Calculated properties

## an extra N atom in amorphous Ru37Ta37N26, in one cell, at the highest saddle of the easiest endless path, with nearby atoms Ru 1.90, Ru 1.90, Ru 2.13, Ta 2.15, Ta 2.46 Å away
r²SCAN results
remark: a learned potential made the glass
imaginary vibrational frequency of N in the fixed host (lowest of three modes): 218 cm⁻¹
vibrational frequency of N in the fixed host (middle of three modes): 377 cm⁻¹
vibrational frequency of N in the fixed host (highest of three modes): 799 cm⁻¹

## BN [F-43m], Be on B's site next to Mg on B's site, charge -1, spin 1/2, about Cs symmetry, nucleus: N with 2 B at 1.49 Å, 1 Be at 1.64 Å and 1 Mg at 1.85 Å, with the most spin
r2SCAN on HSE06 geometries results
quadrupole coupling eQVzz/h of ¹⁴N: 2.27 MHz
net spin on the atom (in its Voronoi cell): 0.487 electrons

## dissociation of adsorbed SiHCl3 into adsorbed SiHCl2 and Cl on Rh(100)
r2SCAN+rVV10//rev-vdW-DF2 results
remark: not checked against measurements
reaction energy (each species adsorbed separately): -2.35 eV

## a single Co adatom on Ta(110) with Ir in a quarter of its top layer
transition-state theory on PBEsol with r2SCAN+rVV10's prefactor results
remark: not checked against measurements; the added element's arrangement is assumed; the prefactor is assumed, and may be tenfold off
rate per path of exchange with a surface atom (25 °C): 82 s⁻¹
rate per path of exchange with a surface atom (100 °C): 12000 s⁻¹
rate per path of exchange with a surface atom (250 °C): 3.5e+06 s⁻¹
rate per path of exchange with a surface atom (400 °C): 8.2e+07 s⁻¹

## C on O's site with added F near the interface of amorphous HfO2 on amorphous InGaZnO4, 3.1 Å into the amorphous InGaZnO4 from interface 1
HSE results
remark: one site in one model
net spin moment (charge state +5): 0.00 μB

## Cu [Fm-3m], adsorbed atomic Si on the (111) surface, unreconstructed, with the B step (close-packed, with a triangular microfacet), on the vicinal (332) surface with terraces 11.7 Å wide, one Si per 7.6 Å of step, with Si in the terrace's middle, in an hcp hollow, bonded to 3 Cu of the terrace
GGA-PBEsol results
remark: not checked against measurements
energy relative to its best terrace site: 0.04 eV

## amorphous oxide of Ga and Zn in the atomic ratio 5:1, O atom (of a hydroxyl; neighbours Ga at 1.90 Å (which has 4 O), Ga at 1.90 Å (4 O); H at 0.969 Å; 0.97 Å from the defect) at interstitial H (charge +1; as a hydroxyl; nearest metals Ga at 2.5 Å, Ga at 2.5 Å, Ga at 2.8 Å, Zn at 3.1 Å and Zn at 3.3 Å), 1 eV broadening, energy scale calibrated to ZnO's measured peak
LAK with a full core hole on r2SCAN geometries results
remark: not checked against measurements; a learned potential made the glass
peak cross-section of the O K-edge absorption (1st of 2 peaks): 1.85 Mb
peak cross-section of the O K-edge absorption (2nd of 2 peaks): 1.04 Mb

## IrSi [Pnma, orthorhombic], vacancy-mediated tantalum diffusion, on Ir's site, paired with a vacancy of Ir, axes b < a < c, rich limits set by the pure elements or spontaneous vacancies, ignoring other compounds
optB86b-vdW on r2SCAN geometries results
remark: the same calculation in r2SCAN missed its lab check; an upper bound; diffusion in real samples may be far faster
activation energy of diffusion with equilibrium vacancies (Ir-rich): 4.57 eV
activation energy of diffusion with equilibrium vacancies (Si-rich): 3.28 eV

## GaN, silicon atom occupying a gallium lattice site complexed with a native nitrogen interstitial, charge +1, Cs symmetry, atom: the defect's N, with 1 N, 1 Si and 1 Ga as neighbours
r²SCAN results
single-atom (Einstein) wavenumber (stiffest axis, with all other atoms held): 1013 cm-1
single-atom (Einstein) wavenumber (middle axis, with all other atoms held): 755 cm-1
single-atom (Einstein) wavenumber (softest axis, with all other atoms held): 286 cm-1

## isolated Sb adatom on Ti(0001)
GGA-PBEsol results
remark: the same calculation in r2SCAN+rVV10 missed its lab check on barriers; the program warned about an electronic state
hopping diffusion barrier in the easiest direction: 0.087 eV

## wurtzite AlN containing 4.17 at.% iron relative to total cations, stress-free, one quasi-random Al46Fe2N48 cell, uniform polarization reversal through the layered hexagonal structure
r2SCAN+rVV10 results
mean travel of the anions relative to the cations: 1.180 Å
effective charge of an anion over its travel: -2.97 e

## ordered In0.5Ga0.5As, struck As lattice atom, CuAu-ordered zinc blende structure, bonded to 2 Ga and 2 In, 144-atom cell at 0 K, kicked along [1 -0.03 0.14], 47° from pointing at a bonded neighbour, on a line that passes 1.8 Å from the Ga atom 4.5 Å ahead, one trajectory after a recoil of 11.9 eV
r2SCAN molecular dynamics results
number of vacant As sites left: 1
number of vacant Ga sites left: 0.00
number of vacant In sites left: 0.00
number of atoms left out of place (interstitial, shifted or on another element's site): 2
number of atoms that took a like atom's site: 0.00
final distance of the struck atom from its site: 3.6 Å

## H2O adsorbate on RuSi(110) in the CsCl structure, terminated by both Ru and Si, carrying 13.4 preadsorbed O per nm², 0.97 nm² cell
rev-vdW-DF2 results
remark: the surface itself rearranges; the layer has a lower arrangement that the search missed; may include a further rebuilding of the surface
net Bader charge on the adsorbate: 0.03 e
work function change on adsorption: -0.94 eV
highest harmonic wavenumber of the adsorbate: 3598 cm-1

## monoclinic Ga2O3, calcium atom occupying a gallium lattice site complexed with a native gallium interstitial, charge +1, spin 1/2, on the Ga site with 6 O at a mean 2.00 Å, about C1 symmetry, nucleus: O with 3 Ga at 1.84 to 1.94 Å, 2.91 Å from the atom with the most spin
r2SCAN on HSE06 geometries results
remark: this charge is never the stable one
quadrupole coupling eQVzz/h of ¹⁷O: 5.88 MHz
net spin on the atom (in its Voronoi cell): 0.087 electrons

## monoclinic HfO2, scandium atom occupying a hafnium lattice site complexed with copper at an interstitial site, charge -1, spin 1/2, about C1 symmetry, nucleus: O with 4 Hf at 2.09 to 2.30 Å and 1 Cu at 2.27 Å, 2.27 Å from the atom with the most spin
r2SCAN on HSE06 geometries results
remark: this charge is never the stable one; in a test radical the isotropic part was over 25% off the all-electron value
isotropic ¹⁷O hyperfine coupling a: -56.9 MHz
axial ¹⁷O hyperfine coupling b (A∥ = a + 2b): -10.4 MHz

## O vacancy with added N near the amorphous SiO2/amorphous InGaZnO4 interface (model 2), 1.3 Å into the amorphous InGaZnO4 from interface 2
HSE results
remark: one site in one model; the glass itself may hold the carrier; the defect moves or rebonds away from this site; includes a wider rearrangement of the stack; an unsure charge correction; this method missed its lab check
transition level above valence band of amorphous InGaZnO4 (+5/+2): 1.74 eV

## gaseous SeI3, name: selenium triiodide
binary-encounter-Bethe (BEB) theory on G0W0 levels//ωB97X-D3(BJ) results
remark: this method missed its lab check
peak total electron-impact ionization cross section: 21.8 Å²

## amorphous oxide of Ga and Zn in the atomic ratio 1:2, O atom (neighbours Zn at 1.96 Å (which has 4 O), Zn at 2.00 Å (4 O), Zn at 2.01 Å (4 O), Zn at 2.03 Å (5 O)), defect-free, quenched sample 7, 1 eV broadening, energy scale calibrated to ZnO's measured peak
r2SCAN with a full core hole results
remark: not checked against measurements; a learned potential made the glass
peak cross-section of the O K-edge absorption (1st of 4 peaks): 1.07 Mb
peak cross-section of the O K-edge absorption (2nd of 4 peaks): 0.96 Mb
peak cross-section of the O K-edge absorption (3rd of 4 peaks): 0.52 Mb
peak cross-section of the O K-edge absorption (4th of 4 peaks): 0.57 Mb

## amorphous Al2O3 surface with F at an areal density of 7.2 atoms/nm², F atom (bonded to C, and to Al of the surface) of intact adsorbed hexafluorobutadiene, coverage 0.90 per nm²
PBEsol ΔSCF on r2SCAN+rVV10 geometries results
remark: its lab check passed, but had no case like this; one small patch, and a learned potential made the glass; the surface is metastable, as it has a lower form
core-level F 1s binding energy (from the vacuum level of the adsorbate-free surface, calibrated to one measured line): 694.62 eV

## CC(O)CCO* dissociation into CC(C)O* and CO* on Ir(100)
harmonic transition-state theory on optB88-vdW//rev-vdW-DF2 results
remark: the same calculation in rev-vdW-DF2 missed its lab check on barriers
log10 of the forward rate constant in s⁻¹ (200 °C): 9.2
log10 of the forward rate constant in s⁻¹ (300 °C): 9.9
log10 of the forward rate constant in s⁻¹ (400 °C): 10.4
log10 of the backward rate constant in s⁻¹ (300 °C, per site at unit coverages): 2.5

## bare cubic TaN(100), distorted, N atom (in C12H30N4W; bonded to 2 C and W) of reacted W(NtBu)2(NMe2)2 (split into C10H24N3W (on N and Ta) and C2H6N (on Ta)), coverage 0.65 per nm²
r2SCAN ΔSCF on r2SCAN+rVV10 geometries results
remark: its lab check passed, but had no case like this; the thin slab distorts; the surface is metastable, as it has a lower form; the slab is probably too thin, so it may be 0.4 eV off; other products may be lower
initial-state part of the N 1s shift (relative to the substrate's own line): -0.72 eV

## (101)-oriented alpha-cristobalite SiO2 with 4.9 Q3 Si-OH surface sites per nm², band of the rock of CH3 bonded to Si (mixed with the antisymmetric Si-C stretch of CH3 bonded to Si; the 3rd highest in wavenumber of 3 such; 2 modes per cell) at the reacting site before the step O-SiMe3* + AlMe3 → O-AlMe2* + SiMe4 (earlier: SiMe3(NMe2) binds at O-H and loses NMe2 as HNMe2), 1.6 nm² cell
r2SCAN+rVV10 results
remark: less sure, as it couples to atoms that were held
share of the named motion in the band: 64 %

## HfSiO4 [I41/amd, tetragonal], nitrogen atom occupying an oxygen lattice site complexed with a nitrogen atom occupying an oxygen lattice site, charge +1, spin 1/2, about C1 symmetry, nucleus: Hf with 6 O at 2.04 to 2.40 Å and 2 N at 2.14 to 2.25 Å, 2.14 Å from the atom with the most spin
HSE results
remark: a lower, rearranged state exists
net spin on the atom (in its Voronoi cell): 0.007 electrons
net d spin on the atom (in its PAW sphere): 0.005 electrons

## GaAs [F-43m, cubic], substitutional Si on the As site at a perfect screw dislocation, Burgers vector 1/2⟨110⟩, line along ⟨110⟩, core structure: glide set, reconstructed with a double period, one defect per 16.0 Å of line
HSE06 on r2SCAN geometries results
remark: the same calculation in r2SCAN missed its lab check in Si
binding energy to the dislocation (positive if they attract, charge -1): 0.54 eV

## bare C54-TiSi2(001), Cl atom (bonded to Mo) of intact adsorbed MoOCl4, coverage 0.64 per nm²
PBEsol ΔSCF on r2SCAN+rVV10 geometries results
remark: its lab check passed, but had no case like this; the thin slab distorts; the surface is metastable, as it has a lower form; partly dissociated, with a bond stretched by over 18%; at best metastable, as a reacted form is lower; a charge-transfer final state, so the main line may lie higher
core-level Cl 2p3/2 binding energy (from the Fermi level, calibrated to one measured line): 197.18 eV

## GaP, nitrogen atom occupying a phosphorus lattice site complexed with a phosphorus monovacancy, charge -1, C1 symmetry, local vibrational mode: the 3rd highest of 3
r²SCAN results
harmonic wavenumber: 441 cm-1
harmonic wavenumber (64-site cell, one k-point): 448 cm-1
harmonic wavenumber (¹⁵N in place of ¹⁴N at the defect's N): 428 cm-1

## gas-phase dissociation Zr(OMe)4(NCMe) → Zr(OMe)4 + MeCN, NCMe: acetonitrile
r2SCAN-D4//ωB97X-D3(BJ) results
remark: not checked against measurements
bond dissociation energy at 0 K: 0.31 eV

## uncharged 180° domain wall in an NbOI2-type monolayer of NbOFCl (Cl and F on alternate bridges, with the metals paired across Cl), started within a pair of chains, two walls per 4 cells
GGA-PBEsol results
remark: not checked against measurements; the wall may be at a saddle, and functionals differ widely
wall energy (negative if stripes are preferred): -1.34 meV/Å
wall width (from the steepest gradient between rows): 2.8 Å
peak polar displacement between the walls as a share of the uniform layer's: 1.03

## amorphous oxide of In and Ga in the atomic ratio 2:1, O atom (bonded to 3 In and 1 Ga; 3.13 Å from the defect) at an O vacancy (charge 0; the missing O was bonded to 2 In and 1 Ga; nearest metals In at 1.6 Å, Ga at 1.7 Å, In at 2.6 Å, In at 3.3 Å and In at 3.6 Å)
r²SCAN results
remark: not checked against measurements; a learned potential made the glass; with the core hole its sign may differ
initial-state O 1s binding-energy shift (relative to its element's mean in the defect-free film): 0.11 eV
initial-state O 1s binding-energy shift (relative to the same atom without the defect): -0.11 eV

## interstitial H near the interface of amorphous Al2O3 on SnO(001), 0.0 Å into the SnO from interface 1, bonded to 1 O at charge +1, bonded to 1 Sn at charge -1, Fermi level at the VBM of SnO, against H2 molecules
HSE06+D3(BJ) results
remark: one site in one model; not checked against measurements
formation energy (charge -1): 1.16 eV

## AlAs [F-43m, cubic], Zn_i at the As-terminated core of the 90° Shockley partial, Burgers vector 1/6⟨112⟩, line along ⟨110⟩, glide plane (111), core structure: glide set, with the double-period reconstruction, one defect per 16.1 Å of line
HSE06 on r2SCAN geometries results
remark: not checked against measurements
most stable charge state (at the core, Fermi level at mid-gap): -2 e
most stable charge state (in the bulk, Fermi level at mid-gap): 2 e
transition level above the bulk valence band (+2/0, in the bulk): 1.34 eV

## ScAl [Pm-3m, cubic], vacancy-mediated silver diffusion, on Al's site, paired with a vacancy of Al
PBEsol on r2SCAN geometries results
remark: not checked against measurements; the whole cell distorts, so it may depend on the cell's size; an upper bound; activation energies built on it missed their lab check
migration barrier (in all three dimensions): 2.56 eV
top of the highest hop in which the guest moves (above the lowest guest-vacancy pair): 2.31 eV